{"formula": "gaseous Ga(OEt)", "case": "name: ethoxogallium", "xc": "binary-encounter-Bethe (BEB) theory on Hartree-Fock orbitals with an ωB97M-V threshold", "remark": "not checked against measurements", "electron collisional ionisation rate coefficient in a Maxwellian plasma with kT_e = 2 eV [m³/s]": 3e-16, "electron collisional ionisation rate coefficient in a Maxwellian plasma with kT_e = 3 eV [m³/s]": 2.2e-15, "electron collisional ionisation rate coefficient in a Maxwellian plasma with kT_e = 5 eV [m³/s]": 1.3e-14, "electron collisional ionisation rate coefficient in a Maxwellian plasma with kT_e = 10 eV [m³/s]": 6.8e-14}
{"formula": "amorphous multicomponent oxide with In, Ga and Zn cations in a mole ratio of 1:1:2", "case": "In atom (neighbours O at 2.10, 2.14, 2.20, 2.26, 2.27 and 2.31 Å; nearest metal Zn at 3.28 Å; 4.74 Å from the defect) at an O vacancy (charge +1; the missing O was bonded to 1 In, 1 Ga and 2 Zn; nearest metals Ga at 1.7 Å, Zn at 2.2 Å, In at 2.4 Å, Zn at 2.9 Å and Ga at 3.2 Å)", "xc": "HSE06 on r2SCAN geometries", "remark": "a learned potential made the glass; this form is never the stable one in HSE06", "N_s↑ − N_s↓ in the atom's PAW sphere [electrons]": 0.002, "atomic p spin population (PAW sphere) [electrons]": 0.002, "d spin density integrated over the atom's PAW sphere [electrons]": 0.001}
{"formula": "MoOCl4 on bare TiO2 anatase (101)", "case": "non-dissociative adsorption, θ = 0.86 nm⁻²", "xc": "r2SCAN+rVV10", "remark": "partly dissociated, with a bond stretched by over 18%; at best metastable, as a reacted form is lower in r2SCAN+rVV10", "energy cost of deforming the surface to its adsorbed geometry [eV]": 2.19, "adsorbate contribution to the deformation energy [eV]": 2.65, "interaction energy (E_int) of the distorted fragments, adsorbate and surface [eV]": -6.47, "nonlocal vdW term of the adsorption energy [eV]": -0.56, "zero-point vibrational energy difference upon adsorption [eV]": 0.03, "highest harmonic ν̃ of the adsorbate [cm^-1]": 1029}
{"formula": "monoclinic HfO2", "sg": "P21/c", "case": "interstitial Fe, charge +3, 3 unpaired electrons", "xc": "HSE06 hybrid DFT", "on-site force constant of Fe along the softest direction [eV/Å²]": 9.4, "intermediate principal value of the onsite force-constant tensor Φ_ii of the iron atom [eV/Å²]": 38.9, "Fe self-force constant along the stiffest principal axis [eV/Å²]": 40.4}
{"formula": "InGaZnO4 (amorphous)", "case": "Zn atom (bonded to 5 O; 3.51 Å from the defect) at interstitial H (charge -1; as H on metal; nearest metals Ga at 1.6 Å, Zn at 1.8 Å, Zn at 2.9 Å, Ga at 3.1 Å and Zn at 3.5 Å)", "xc": "LAK on r2SCAN geometries", "remark": "such values missed their lab check; a learned potential made the glass; usually not the lowest form at this charge; includes a lasting rearrangement of the glass", "⁶⁷Zn quadrupolar coupling constant C_Q [MHz]": -9.5}
{"formula": "wurtzite GaN with Zn on 12.5% of the cation sites and Si on 12.5% of the cation sites", "case": "stress-free, one quasi-random Ga36Zn6Si6N48 cell, uniform polarization reversal through the layered hexagonal structure", "xc": "r2SCAN+rVV10", "mean anion–cation relative displacement [Å]": 1.270, "anion effective charge Z_eff averaged over its displacement [e]": -2.97}
{"formula": "CoAl(110)/Pca2_1-HfO2(001)/CoAl(110) heterostructure under short-circuit boundary conditions", "case": "8 cation monolayers, single-domain state, abrupt contacts to CsCl-type CoAl strained onto the film, P defined relative to centrosymmetric cubic fluorite", "xc": "r2SCAN+rVV10", "remark": "not checked against measurements; the electrode is strained by up to 7.3%", "electric field across the film thickness (negative when opposing the polarisation) [MV/cm]": 5.4}
{"formula": "zinc-blende CdS", "sg": "F-43m", "case": "interstitial Mg, with the pure elements as reservoirs", "xc": "HSE06 hybrid DFT", "remark": "a lower state may be missing; not checked against measurements", "defect formation energy with E_F halfway between the VBM and CBM [eV]": -1.43, "thermodynamically stable charge state at E_F = E_VBM + E_g/2 [e]": 2, "charge-state +2 formation energy (E_F at the VB maximum) [eV]": -3.53}
{"formula": "gas-phase reaction SiI3N(C(CH3)(NCH3))(CH3) → SiI2N(C(CH3)(NCH3))(CH3) + I", "xc": "a collision-limit estimate on ωB97M-V//PBE0-D3(BJ) with Lindemann falloff", "remark": "not checked against measurements", "log k upper limit (base 10, k in s⁻¹) at 300 °C and 100 Pa N2": -6.2}
{"formula": "gaseous OsO", "case": "name: osmium monoxide", "xc": "PBE0-D3(BJ)//ωB97X-D3(BJ)", "remark": "not checked against measurements; a ground state's spin is unsure; lacks the spin-orbit correction", "ionization energy (adiabatic) [eV]": 8.65, "vertical electron affinity [eV]": 1.53, "adiabatic EA [eV]": 2.04}
{"formula": "clean Cu(111) surface", "case": "tetrakis(tert-butoxo)hafnium adsorbed on a full inhibitor layer of butanethiol (bound by BuSH → C4H9S* + ½ H2; 6.1 per nm²), 1.48 nm² slab cell, gas phase at 10 Pa", "xc": "transition-state theory on rev-vdW-DF2//r2SCAN+rVV10", "remark": "not checked against measurements; with estimated vibrations", "log10 of the equilibrium fractional coverage by the intact molecule at 250 °C, ignoring reactions": -13.0}
{"formula": "H2S adsorbed on Si(100)-(2×1), with one Cl on each dimer atom", "case": "coverage 0.85 per nm², intact", "xc": "HSE06-D3//r2SCAN+rVV10", "remark": "not checked against measurements", "electronic adsorption energy ΔE_ads, exothermic negative [eV]": -0.18}
{"formula": "methylated amorphous SiO2 (a model of SiOCH), with 2.8 Si-CH3 and 1.4 OH per nm², carrying the product of O-H* + Ru(dmbd)(CO)3 → O-Ru(CO)3(dmbd·H)*", "case": "reaction Ru(CO)3(dmbd·H)* + H2 → RuH(CO)3* + dmbd·H2, 1.45 nm² slab cell, gas phase at 10 Pa", "xc": "transition-state theory on r2SCAN+rVV10", "remark": "not checked against measurements; one patch of a glass that a learned potential made; the slab may have a lower form", "Arrhenius activation energy for product desorption into the gas phase at 250 °C [eV]": 0.71, "log10 of the pre-exponential of the product desorption step in s⁻¹ at 250 °C": 17.3, "log10 k in s⁻¹ for the product desorption step at 250 °C": 10.4}
{"formula": "amorphous phase of Na2Si2O5", "case": "reaction Na-O + H2O → Na-OH + H-O of one molecule with one Na-O bond, at one 2.33 Å bond picked as typical, with the attacked Na bonded to 5 O, and the leaving O to 1 Si and 3 Na at angles of 94°, 101° and 113° to the bond, in the product", "xc": "r2SCAN+rVV10", "remark": "a learned potential made the glass; other bonds change too; the attacked bond doesn't fully break", "distance of the departing oxygen atom from the attacked sodium atom [Å]": 2.48, "Na···O separation of the attacked centre and the guest molecule's O [Å]": 2.16, "interatomic distance between the reacting molecule's O and the migrating H [Å]": 4.03, "distance of the transferred hydrogen atom from the leaving oxygen atom [Å]": 0.98}
{"formula": "decomposition of surface-bound CCHC(C)O to surface-bound CCC(C)O and hydrogen adatom on Mo(321)", "xc": "optB88-vdW//rev-vdW-DF2", "remark": "not checked against measurements", "reaction energy relative to isolated adsorbed species, without coadsorbate interactions [eV]": 0.06}
{"formula": "the gas-phase protolysis AlCl3 + CH3CH(CH3)OH → Al(CH3CH(CH3)O)Cl2 + HCl", "xc": "ωB97X-D3(BJ)", "bond length r(Al–Cl) (reactant 1, reacting bond) [Å]": 2.07, "BO_Mayer(Al–Cl) of the reacting bond in reactant 1": 1.27, "q(Al) (Hirshfeld, reactant 1) [e]": 0.54, "length of the reacting H–O bond in the second reactant [Å]": 0.96, "H-O Mayer BO (reacting bond, reactant 2)": 0.98}